Simulation summary

optB88-vdW//r²SCAN+rVV10 predicts that the reaction OctSH → C8H17S* + H* (by S-H scission, on the surface's metal atoms; OctSH = 1-octanethiol) on clean TiN(100) surface (1.78 nm² surface unit cell) (remark: not checked against measurements) has a reaction energy (from the separated reactants to the adsorbed products, with the surface annealed) of -1.85 eV. DFT (r2SCAN) predicts that Fe migration by the interstitial mechanism in monoclinic HfO2 (space group P21/c) (path: the lowest for long-range travel, charge +3) (remark: a change of spin could lower the barrier; not checked against measurements) has a migration barrier of 3.42 eV. DFT (r2SCAN) predicts that N_O in amorphous In-Ga-Zn-O (In:Ga:Zn = 2:1:1) (threefold O site in the pristine host, with Ga at 1.87 Å and In at 2.10 and 2.25 Å) (remark: a learned potential made the glass; not checked against measurements, and a related check on crystals missed; the RPA puts such levels lower in energy; one site in one model) has a transition level below conduction band (+1/-1) of 0.46 eV. HISS + transition-state theory with a kT/h prefactor gives O vacancy near the amorphous Al2O3/amorphous SiO2 interface (0.6 Å into the amorphous Al2O3 from interface 1, total charge 0, reaction: the O vacancy + H2 → 2 H on its cations) (remark: one path at one site in one model; not checked against measurements) a log10 of the zero-point-corrected forward rate per second (at 125 °C) of 2.6, a log10 of the zero-point-corrected forward rate per second (at 400 °C) of 7.0, a log10 of the zero-point-corrected reverse rate per second (at 125 °C) of -11.7 and a log10 of the zero-point-corrected reverse rate per second (at 400 °C) of -1.4. hybrid DFT (HSE06) gives gallium at the tin position in rutile SnO2 (space group P42/mnm) (charge 0, spin 1/2, about C2v symmetry, nucleus: Sn with 6 O at 2.02 to 2.19 Å, 2.19 Å from the atom with the most spin, mean of 2 alike) (remark: the isotropic part lacks core polarization) an isotropic ¹¹⁹Sn hyperfine coupling a of 120 MHz and an axial ¹¹⁹Sn hyperfine coupling b (A∥ = a + 2b) of 6.36 MHz. optB88-vdW//rev-vdW-DF2 predicts that O atom transfer from adsorbed WOI3 to the Si-terminated (112) surface of tetragonal WSi2, leaving WI3* (remark: the same calculation in rev-vdW-DF2 missed its lab check; the surface itself rearranges; the saddle has no imaginary mode on a rigid slab) has an activation barrier from the adsorbed reactant of 0.23 eV. RPBE//r²SCAN+rVV10 gives the ligand transfer O* + MoF6 → O-MoF5* + F*, which hands F to a top Ga atom (originally bonded to 3 O) on bare (010) face of beta-phase Ga2O3 (surface unit cell of 1.37 nm²) (remark: not checked against measurements; other bonds change too; the surface is metastable, as it has a lower form) a reaction energy (from the separated reactants to the product, at the best site found) of -1.46 eV. a collision-limit estimate on ωB97M-V//PBE0-D3(BJ) predicts that the gas-phase reaction Hf(CF3)(NMe2)3 → Hf(CF3)(NMe2)2 + NMe2 (remark: not checked against measurements; a species has a lower, rearranged form) has a log10 of an upper bound on the high-pressure rate constant in s⁻¹ (200 °C) of -25.5, a log10 of an upper bound on the high-pressure rate constant in s⁻¹ (300 °C) of -17.5 and a log10 of an upper bound on the high-pressure rate constant in s⁻¹ (400 °C) of -11.9.